[PBEsol] PdRu₃ (space group Pm3̄m), (111) surface plane, film 4.4 angstroms in thickness: work function = 5.26 eV
[PBE] CsCl-type HgLa, (110) surface plane, film 8.3 angstroms in thickness: mean distance to the nearest neighbour = 3.314 Å, distance between the film's outermost nuclei = 5.361 Å, shortest distance between two atoms = 3.308 Å
[PBEsol] O₄TaV (space group I4̄m2), (100) surface plane, film 3.9 angstroms in thickness: net moment = 0.33 μB/atom
[PET-MAD-S 1.6 (machine-learned potential)] ordered In₀.₅Ga₀.₅N (space group P3m1): volume = 13.4 Å³/atom